First-principles data

Crystal, Case, Theory, Remark, Result
AlH(N(CH3)2)2 adsorbed on Al/Ni-terminated NiAl(110), -, optB88-vdW//rev-vdW-DF2, the same calculation in rev-vdW-DF2 missed its lab check, "E_ad (negative = bound) -2.65 eV; formation energy referenced to solid Al and gas-phase CH4, NH3 and H2 0.73 eV"
"antipolar Pbca phase of Hf0.5Zr0.5O2 with 12.5% of the cations replaced by La, another 6.25% by Ge and 3.12% of the O atoms removed for charge compensation", "fully relaxed, single Hf13Zr13La4Ge2O62 SQS", r2SCAN, not checked against measurements, energy relative to the polar orthorhombic Pca2_1 phase 7.2 meV per formula unit
substitutional F at the O site in a-InGaZnO with In:Ga:Zn = 2:1:1, "O site with d(O–Ga) = 1.79 Å, d(O–Zn) = 1.93 Å, d(O–In) = 2.08 Å in the defect-free cell", r2SCAN, a learned potential made the glass; not checked against measurements; one site in one model, "O-vacancy filling reaction energy vs. ½F2 (q_empty = 0, q_filled = +1, E_F at CBM, favorable below zero) -4.97 eV; O-vacancy filling reaction energy vs. ½F2 (q_empty = +2, q_filled = +1, E_F at CBM, favorable below zero) -4.86 eV"
ZnO (zinc oxide), "Mg_Zn–Va_Zn pair, charge +1, spin 3/2, about Cs symmetry, nucleus: Zn with 4 O at 1.94 to 2.01 Å, 2.01 Å from the atom with the most spin, mean of 2 alike", r2SCAN on HSE06 geometries, -, eQV_zz/h (⁶⁷Zn) 12.5 MHz; Voronoi atomic spin population ρ 0.018 electrons
"bare W(110) vs. amorphous Si3N4 (4.3 nm⁻² NH2, 4.3 nm⁻² NH)", "initial uptake of tetrakis(ethylmethylamido)hafnium after the inhibitor trimethoxy(propyl)silane (100 Pa; a layer with a one-molecule gap in each cell wherever it stays), 10 Pa precursor partial pressure", transition-state theory on rev-vdW-DF2//r2SCAN+rVV10 (no better than guessing on published processes), "this method missed its lab check on sticking probabilities; first steps on ideal surfaces, not a film's selectivity; one patch of a glass that a learned potential made; the slab has a lower form; this approach missed its lab check on selectivity", log10 of the relative uptake rate on W(110) versus Si3N4 at 150 °C -0.9
an adatom of Sb on free-standing monolayer 1T-SnSe2, -, HSE06, the defect holds the carrier little better than the perfect sheet does; a charge is only barely stable; such values missed their lab check, (2+/1+) thermodynamic transition level above the valence band edge 0.10 eV; (2+/1+) thermodynamic transition level below the conduction band edge 1.42 eV; ε(+2/+1) − E_vac -6.48 eV
C2H4/Ru(10-11), -, detailed balance with unit sticking on optB88-vdW//rev-vdW-DF2, the same calculation in rev-vdW-DF2 missed its lab check on binding energies, log10 of the rate constant for desorption in s⁻¹ at 200 °C 0.8; log10 of the rate constant for desorption in s⁻¹ at 300 °C 3.6; log10 of the rate constant for desorption in s⁻¹ at 400 °C 5.5
cassiterite (SnO2), "Va_Sn, charge -3, spin 1/2, about C1 symmetry, nucleus: Sn with 6 O at 2.04 to 2.08 Å, 3.97 Å from the atom with the most spin", r2SCAN on HSE06 geometries, -, Voronoi atomic spin population ρ -0.001 electrons
a-InGaZnO (In:Ga:Zn = 1:4:1), "O atom (bonded to 3 Ga; 2.66 Å from the defect) at interstitial H (charge -1; as a hydroxyl; nearest metals Ga at 2.4 Å, Ga at 2.4 Å, Ga at 2.4 Å, Ga at 2.5 Å and Ga at 2.8 Å)", r2SCAN, "not checked against measurements; a learned potential made the glass; it may ionize in a larger cell; metals trap two of the electrons, and in HSE06 such forms are almost never as stable as charge +1; without the cell's charged background, about 0.2 eV higher per unit of positive charge; with the core hole its sign may differ", initial-state O 1s binding energy relative to the average for oxygen in the defect-free film 0.89 eV; initial-state O 1s core-level binding energy shift relative to the same atom in the defect-free structure 0.14 eV
a-InGaZnO (In:Ga:Zn = 4:1:1), "Ga atom (bonded to 4 O at 1.80 to 1.91 Å), quenched sample no. 1, free of defects", HSE06 on r2SCAN geometries, such values missed their lab check; a learned potential made the glass, ⁷¹Ga quadrupole coupling constant (C_Q) 25.1 MHz
"wz-AlN:Zn,W with 25% Zn and 8.33% W as percentages of all cation sites", "fully relaxed, single Al32Zn12W4N48 SQS", r2SCAN+rVV10, -, effective coordination of Al atoms 3.8; mean bond length of aluminum atoms 1.886 Å; effective coordination of W atoms 3.9; mean bond length of tungsten atoms 1.871 Å; effective coordination of Zn atoms 3.6; mean bond length of zinc atoms 2.006 Å
polar Pca2₁ phase of HfO2 with 12.5 cat.% Al and 12.5 cat.% Nb, "zero stress, single Hf24Al4Nb4O64 SQS, homogeneous polarization switching via the tetragonal phase", HSE06 on r2SCAN+rVV10 geometries, the tetragonal structure is distorted, theoretical electronic band gap (at the transition state) 4.67 eV